Computed values

compound & symmetry & functional & result \\
\hline
Ru$_{11}$CoO$_{48}$ & P1 & r2SCAN+rVV10 & bulk modulus 17 GPa \\
Y$_9$Sb$_5$O$_5$ & P4/n & r2SCAN+rVV10 & magnetization M 0.00 Bohr magnetons per atom \\
Sn$_2$AgLi$_2$ & I4$_1$/amd & r2SCAN+rVV10 & bulk modulus 51 GPa \\
ordered HgI$_{1.5}$Br$_{0.5}$ & Cm & HSE06 & calculated bandgap energy 2.74 eV \\